Simulation summary

We ran r2SCAN meta-GGA on NbC [Fm-3m] (in tension along [111], other stresses relaxed) (remark: past the first instability in r2SCAN) and found that its transverse strain (perpendicular to the load and to [1-10], at 27.5% tensile strain) is -5.2 %, its transverse strain (perpendicular to the load and to [1-10], at 30% tensile strain) is -5.8 %, its transverse strain (perpendicular to the load and to [1-10], at 32.5% tensile strain) is -6.4 %, its transverse strain (perpendicular to the load and to [1-10], at 35% tensile strain) is -7.0 %, its transverse strain (perpendicular to the load and to [1-10], at 37.5% tensile strain) is -7.7 % and its transverse strain (perpendicular to the load and to [1-10], at 40% tensile strain) is -8.6 %.

We ran r²SCAN+rVV10 on SnS₂ [P-3m1] (1T, tension along [2-1-10], other stresses relaxed) and found that its transverse strain (along [01-10], at 1% tensile strain) is -0.2 %, its transverse strain (along [01-10], at 2.5% tensile strain) is -0.6 %, its transverse strain (along [01-10], at 5% tensile strain) is -1.2 %, its transverse strain (along [01-10], at 7.5% tensile strain) is -1.8 %, its transverse strain (along [01-10], at 10% tensile strain) is -2.5 % and its transverse strain (along [01-10], at 12.5% tensile strain) is -3.1 %.